DFT results

1. (101)-oriented alpha-cristobalite SiO2 with 4.9 Q3 Si-OH surface sites per nm², band of the Si-O stretch of OH bonded to Si (mixed with the motion of the slab's own bonds; bend of OH bonded to Si; the higher in wavenumber of 2 such; 3 modes per cell) at the reacting site before the step O-SiMe3* + [AlMe2(OiPr)]2 → O-Al2Me3(OiPr)2* + SiMe4 (earlier: SiMe3(NMe2) binds at O-H and loses NMe2 as HNMe2), in-plane cell area of 1.6 nm²: r2SCAN+rVV10 (remark: such values missed their lab check in r2SCAN+rVV10) harmonic wavenumber (intensity-weighted mean) 961 cm-1, harmonic wavenumber with D in place of H 935 cm-1